Computed values

Within r²SCAN+rVV10, the ligand transfer O* + NbF5 → O-NbF4* + F*, which hands F to a top Ga atom (originally bonded to 3 O) on pristine β-Ga₂O₃(010) (1.37 nm² cell) (remark: the surface is metastable, as it has a lower form) is found to have a reaction ZPE change, ΔZPE_rxn (product minus separated reactants) of 0.04 eV.
Within r²SCAN+rVV10, the etch step F2(g) → F (on 1 Hf) + F (on 2 Hf) (F2 breaking its F-F bond) on bare m-HfO₂(-111) surface (1.31 nm² cell) (remark: other bonds change too) is found to have a reaction ZPE change, ΔZPE_rxn (product minus separated reactants) of 0.04 eV.
The reaction GaCl3(g) → GaCl2* + Cl* (dissociative adsorption) at neighbouring atoms of two dimers in one row (bare Si and bare Si) on otherwise H-covered Si(001) with a (2×1) reconstruction (2.36 nm² cell) was studied in r²SCAN+rVV10, where its difference in zero-point energy between the product and the separated reactants (product minus reactants) equals 0.04 eV.
Within r²SCAN+rVV10, the reaction O-H* + O-SiPh(OMe)2* → (O)2SiPh(OMe)* + MeOH (later ligand exchange; following O-H* + SiPh(OMe)3 → O-SiPh(OMe)2* + MeOH; the grafted Si is bonded to one O of the surface) on a-SiO₂ with 4.1 OH/nm² (1.45 nm² cell) (remark: may be largely strain; one patch of a glass that a learned potential made) is found to have a change in zero-point energy on reaction to the separated products of -0.07 eV.
Within r²SCAN+rVV10, the reaction Cl* + H* → HCl(g) (recombinative desorption) at the two atoms of one dimer (Si-Cl and Si-H) on Si(001)-(2×1), otherwise clean, 1 subsurface As atom under the site (2.36 nm² cell) is found to have a change in zero-point energy on reaction to the separated products of -0.09 eV.
The reaction 2 Sb (top layer) → Sb2(g) + a dimer vacancy (desorption of a group V dimer) at the two atoms of one dimer (bare Sb and bare Sb) on clean Si(001)-2x1 with its in-plane lattice constant changed by −3.0% (2.22 nm² cell) was studied in r²SCAN+rVV10 (remark: a structure isn't fully relaxed; its electronic state is in doubt), where its change in zero-point energy on reaction to the separated products equals -0.09 eV.
Within r²SCAN+rVV10, the reaction SiH2(g) + H* → SiH3* (insertion in a surface bond) at a surface Ge atom on H-covered Ge(001)-2×1 (2.56 nm² cell) (remark: a structure isn't fully relaxed) is found to have a difference in zero-point energy between the product and the separated reactants (product minus reactants) of 0.16 eV.
Within r²SCAN+rVV10, the etch step *NbO + *Cl → NbOCl(g) (the Nb is an adatom, and takes Cl from the terrace) on Nb(110) with 4.9 Cl per nm² on its terrace (1.23 nm² cell) (remark: the open-shell product is less sure) is found to have a zero-point vibrational energy correction to the reaction energy, final state the separated products of -0.04 eV.
The reaction H* + H* → H2(g) (recombinative desorption) at neighbouring atoms of two dimers in one row (Ge-H and Ge-H) on otherwise clean Si₀.₅Ge₀.₅(001)(2×1) of an unrelaxed epilayer lattice-locked to silicon, −2.0% biaxial strain (2.36 nm² cell) was studied in r²SCAN+rVV10 (remark: a state with two lone dangling bonds may have a lower, spin-polarized form; one random arrangement of the alloy), where its change in zero-point energy on reaction to the separated products equals -0.14 eV.
Within r²SCAN+rVV10, the reaction Zr-O + HF → Zr-F + H-O of one molecule with one Zr-O bond in amorphous Zr2Al2O7 (at one 2.12 Å bond picked for a low transition state, with the attacked Zr bonded to 6 O, and the leaving O to 2 Al and 1 Zr at angles of 108° and 130° to the bond) (remark: a learned potential made the glass; other bonds change too; the molecule falls apart with no barrier; the attacked bond doesn't fully break) is found to have a change in zero-point energy on reaction (from the free molecule and the empty glass) of 0.13 eV.
The etch step *TaBr3 + *Br → TaBr4(g) (the Ta is an adatom, and takes Br from the terrace) on Ta(110) with a terrace Br coverage of 3.3 nm⁻² (1.23 nm² cell) was studied in r²SCAN+rVV10 (remark: the open-shell product is less sure), where its zero-point vibrational energy correction to the reaction energy, final state the separated products equals -0.03 eV.
The reaction Si-N + HF → Si-F + H-N of one molecule with one Si-N bond in Si₄₆N₃₂C₂₆H₂₈ model of a-SiCN:H at 21 at% H (at one 1.79 Å bond picked as typical, with the attacked Si bonded to 3 N and 1 C, and the leaving N to 3 Si at angles of 116° and 120° to the bond) was studied in r²SCAN+rVV10 (remark: the glass is a bond-switching model; this glass's gap and easiest reactions may be those of defects; the attacked bond doesn't fully break), where its change in zero-point energy on reaction (from the free molecule and the empty glass) equals 0.13 eV.
Within r²SCAN+rVV10, the ligand transfer F* + SiCl2(CH3)2 → Cl* + SiFCl(CH3)2, which hands Cl to a top Ga atom (originally bonded to 5 F) on (01-12) GaF₃ at the fivefold site (2.01 nm² cell) (remark: the ligand ends on another atom) is found to have a zero-point vibrational energy correction to the overall reaction energy, separated reactants to separated products of 0.00 eV.
Within r²SCAN+rVV10, the reaction SiH2(g) → SiH2* (addition to dangling bonds; one Si atom bonds to the bare site) at a bare Si atom on otherwise H-covered 4H-SiC(0001) (a neighbouring Si bears H, 0.98 nm² cell) (remark: a structure isn't fully relaxed) is found to have a difference in zero-point energy between the product and the separated reactants (product minus reactants) of 0.12 eV.
The etch step (*N)2(*NH)Si(NH2) + H2O(g) → (*N)2(*NH)Si(OH) + NH3(g) (H2O replacing NH2) on a-Si₃N₄ with 4.3 NH₂/nm² and 4.3 NH/nm² (at the Si that starts bonded to N at 1.71, N at 1.71, N at 1.81 and N at 1.85 Å, whose 1.71 Å bond breaks, 1.16 nm² cell) was studied in r²SCAN+rVV10 (remark: its edge-sharing tetrahedra may be unusually reactive; one patch of a glass that a learned potential made; one site of one small amorphous model; other bonds change too; the surface is metastable, as it has a lower form), where its zero-point contribution to ΔE_rxn from separated reactants to separated products equals -0.02 eV.
The reaction Si-N + HBr → Si-Br + H-N of one molecule with one Si-N bond in Si₂N₂O with an amorphous structure (at one 1.78 Å bond picked as typical, with the attacked Si bonded to 1 O and 3 N, and the leaving N to 3 Si at angles of 123° and 123° to the bond) was studied in r²SCAN+rVV10 (remark: a learned potential made the glass; the molecule splits at another bond first; the attacked bond doesn't fully break), where its change in zero-point energy on reaction (from the free molecule and the empty glass) equals 0.18 eV.
The reaction Y-O + HF → Y-F + H-O of one molecule with one Y-O bond in amorphous Y2O3 (at one 2.25 Å bond picked as typical, with the attacked Y bonded to 6 O, and the leaving O to 4 Y at angles of 97°, 100° and 149° to the bond) was studied in r²SCAN+rVV10 (remark: a learned potential made the glass; other bonds change too; the molecule falls apart with no barrier; the attacked bond doesn't fully break), where its change in zero-point energy on reaction (from the free molecule and the empty glass) equals 0.11 eV.
Within r²SCAN+rVV10, the reaction Al-N + HBr → Al-Br + H-N of one molecule with one Al-N bond in amorphous AlN (at one 1.84 Å bond picked for a low transition state and for a low product, with the attacked Al bonded to 4 N, and the leaving N to 3 Al at angles of 104° and 120° to the bond) (remark: a learned potential made the glass; other bonds change too; the molecule falls apart with no barrier; the attacked bond doesn't fully break) is found to have a change in zero-point energy on reaction (from the free molecule and the empty glass) of 0.18 eV.
Within r²SCAN+rVV10, the reaction B-N + NH3 → B-NH2 + H-N of one molecule with one B-N bond in amorphous sp²-BN (at one 1.46 Å bond picked as typical, with the attacked B bonded to 3 N, and the leaving N to 3 B at angles of 106° and 128° to the bond) (remark: the glass is a bond-switching model; other bonds change too) is found to have a change in zero-point energy on reaction (from the free molecule and the empty glass) of 0.16 eV.
The etch step *RhBr + *Br → RhBr2(g) (the Rh is an adatom, and takes Br from the terrace) on Rh(111) with 1.0 Br per nm² on its terrace (0.99 nm² cell) was studied in r²SCAN+rVV10 (remark: r2SCAN+rVV10's magnetism here may be an artefact; the open-shell product is less sure), where its zero-point vibrational energy correction to the reaction energy, final state the separated products equals -0.03 eV.
The reaction O-H* + O-Mg(C5H5)* → (O)2Mg* + CpH (later ligand exchange; following O-H* + MgCp2 → O-Mg(C5H5)* + CpH; the grafted Mg is bonded to one O and two OH of the surface) on MgO(111) hydroxylated to 13.1 bridging OH per nm² (0.91 nm² cell) was studied in r²SCAN+rVV10, where its change in zero-point energy on reaction to the separated products equals -0.01 eV.
Within r²SCAN+rVV10, the etch step *RuO + *F → RuOF(g) (the Ru is an adatom, and takes F from the terrace) on Ru(0001) with 1.0 F per nm² on its terrace (1.01 nm² cell) (remark: the open-shell product is less sure) is found to have a zero-point vibrational energy correction to the reaction energy, final state the separated products of -0.05 eV.
The etch step *AlF3 + HF(g) → *AlF3-F + H (on 1 O) (HF splitting its H-F bond) on fluorinated α-Al2O3(1-102), with 8.2 terminal F and 8.2 bridging F per nm² (1.22 nm² cell) was studied in r²SCAN+rVV10 (remark: a surface atom is also pulled from its site; other bonds change too; the product isn't quite the equation's; the surface is metastable, as it has a lower form), where its ΔE_ZPE for forming the product from the separated reactants equals 0.12 eV.
Within r²SCAN+rVV10, the reaction Hf-O + HCl → Hf-Cl + H-O of one molecule with one Hf-O bond in HfSiO₄ with an amorphous structure (at one 1.99 Å bond picked for a low transition state, with the attacked Hf bonded to 5 O, and the leaving O to 1 Si and 1 Hf at an angle of 109° to the bond) (remark: a learned potential made the glass; other bonds change too; the attacked bond doesn't fully break) is found to have a change in zero-point energy on reaction (from the free molecule and the empty glass) of 0.15 eV.
The reaction As (adatom) + P (top layer) → As (top layer) + P (adatom) (an adatom's exchange into the top layer) on clean InP (110) (1.47 nm² cell) was studied in r²SCAN+rVV10, where its ZPE correction to the reaction energy equals 0.00 eV.
Within r²SCAN+rVV10, the reaction In-O + H2O → In-OH + H-O of one molecule with one In-O bond in amorphous In2O3 (at one 2.07 Å bond picked for a low transition state and for a low product, with the attacked In bonded to 5 O, and the leaving O to 3 In at angles of 90° and 143° to the bond) (remark: a learned potential made the glass; other bonds change too; the attacked bond doesn't fully break) is found to have a change in zero-point energy on reaction (from the free molecule and the empty glass) of 0.12 eV.
Within r²SCAN+rVV10, the etch step HF(g) → F (on 2 Sr) + H (on 1 O) (HF splitting its H-F bond, starting over Sr and O) on SrO termination of the clean tetragonal SrTiO₃(001) surface (1.21 nm² cell) is found to have a reaction ZPE change, ΔZPE_rxn (product minus separated reactants) of 0.11 eV.
The etch step *AuCl + *Cl → AuCl2(g) (the Au is an adatom, and takes Cl from the terrace) on Au(111) with 5.2 Cl per nm² on its terrace (1.16 nm² cell) was studied in r²SCAN+rVV10 (remark: the open-shell product is less sure), where its zero-point vibrational energy correction to the reaction energy, final state the separated products equals -0.01 eV.
Within r²SCAN+rVV10, the reaction BH3(g) → BH2* + H* (dissociative adsorption) at the two atoms of one dimer (bare Ge and bare Ge) on clean Ge₀.₈₇₅Sn₀.₁₂₅(001)-(2×1) with a_in-plane = a_Ge (ε = −1.9%) (2.56 nm² cell) (remark: one random arrangement of the alloy; other bonds change too) is found to have a difference in zero-point energy between the product and the separated reactants (product minus reactants) of 0.06 eV.
The reaction SiH2Cl2 → SiH2Cl* + Cl* (dissociative adsorption) on bare amorphous InGaZnO4 (1.16 nm² cell) was studied in r²SCAN+rVV10 (remark: one patch of a glass that a learned potential made), where its zero-point correction to the reaction energy (from the separated reactants to the product) equals 0.05 eV.
Within r²SCAN+rVV10, the etch step *TiF2 + HCl(g) → *TiF2-Cl + H (on 1 O) (HCl splitting its H-Cl bond) on fluorinated rutile TiO2(110), with 5.2 terminal F and 5.2 bridging F per nm² (at a site where one Ti atom starts bonded to O at 1.86, O at 1.90, O at 1.90, O at 2.02, F at 1.97, F at 1.97 Å, 1.15 nm² cell) (remark: a surface atom is also pulled from its site; sensitive to the slab's thickness; the surface is metastable, as it has a lower form) is found to have a reaction ZPE change, ΔZPE_rxn (product minus separated reactants) of 0.17 eV.
The etch step *MoI + *I → MoI2(g) (the Mo is an adatom, and takes I from the terrace) on Mo(110) with a terrace I coverage of 0.9 nm⁻² (1.12 nm² cell) was studied in r²SCAN+rVV10 (remark: the open-shell product is less sure), where its zero-point vibrational energy correction to the reaction energy, final state the separated products equals -0.04 eV.